Computed values

We ran PET-OMAD-S (machine-learned potential) on Mg2InVO6 (Cc, no. 9) (biaxially strained by +3% in the (001) plane) and found that its energy difference ΔE with respect to the unstrained lattice is 9.633 meV per atom and its average in-plane normal stress (+ tensile, − compressive) is 3.981 GPa. When InGaN2 (Pmn21) (-1% biaxial strain in the (001) plane) is calculated with PET-OMat-S (machine-learned potential), the energy difference ΔE with respect to the unstrained lattice is 2.705 meV per atom and the average in-plane normal stress (+ tensile, − compressive) is -3.205 GPa. We ran PET-MAD-S 1.6 (machine-learned potential) on Hf2ZrC2N (I4mm, no. 107) and found that its mean atomic volume is 12.4 Å^3/atom. When a nanosheet of PbSnI6 is calculated with GGA-PBEsol, the E_vac − E_CBM is 5.28 eV. We ran GFN1-xTB (tight binding) on InGa2N3 (Cm, no. 8) (ε_[010] = -3%, uniaxial) and found that its mean atomic volume is 14.0 Å^3/atom. When GeSi4C5 (R3m, no. 160) (biaxially strained by +3% in the (0001) plane) is calculated with GGA-PBE, the lattice strain perpendicular to the (0001) planes is -0.531 %. We ran GGA-PBE on Cd2MgMoO6 (I4/m) (on the lattice of Sr2MgMoO6) and found that its avg. NN distance r_NN is 2.063 Å and its mean distance between the cadmium site and the 12 closest atoms is 2.840 Å. We ran PBE+D3(BJ) on HfTe2 (P-3m1, no. 164) and found that its mean atomic volume is 28.5 Å^3/atom. We ran PET-OMAD-S (machine-learned potential) on CsCl-type MgLa (biaxially strained by -2% in the (001) plane) and found that its wavenumber of the lowest-lying optical phonon at the Brillouin zone centre (negative if imaginary) is 188.1 1/cm. We ran GGA-PBEsol on half-Heusler ScNiBi and found that its mean atomic volume is 19.5 Å^3/atom. We ran PBE+D3(BJ) on SiS2 (P63/mmc, no. 194) and found that its ΔE_f is -0.26 eV/atom. In the lab, SiS2 (Ibam) shows a formation enthalpy of -250.6 kJ/mol (298 K). When SnGe (R-3m, no. 166) (biaxially strained by -1.5% in the (0001) plane) is calculated with MACE-MPA-0 (machine-learned potential), the energy difference ΔE with respect to the unstrained lattice is 3.736 meV per atom and the average in-plane normal stress (+ tensile, − compressive) is -1.458 GPa. We ran MACE-MPA-0 (machine-learned potential) on SnWO5 (Amm2) (+2% biaxial strain in the (010) plane) and found that its mean atomic volume is 14.9 Å^3/atom. When rock-salt TiN (Fm-3m, no. 225) (ε_[001] = +3%, uniaxial) is calculated with PET-OMat-S (machine-learned potential) (remark: without LO-TO splitting), the top zone-centre optical mode is 501 1/cm. We ran r²SCAN on CsVOF3 (Pbam, no. 55) and found that its net magnetization is 0.17 Bohr magnetons per atom. We ran GGA-PBEsol on orthorhombic Ag3Sn (biaxially strained by +1.2% in the (001) plane) and found that its longest Sn–neighbour distance in the first coordination sphere is 2.995 Å and its lattice strain perpendicular to the (001) planes is -1.372 %.